DFT results

Crystal  Symmetry  System  Theory  Remark  Relaxation volume in charge state -1 with the Fermi level at the valence band maximum [Å3]  Ω_rel for q = -1 with EF at the conduction-band minimum [Å3]
Si2N2O  Cmc21  Fe on Si's site, in its lowest form at each charge  HSE06  not checked against measurements  11.4  2.1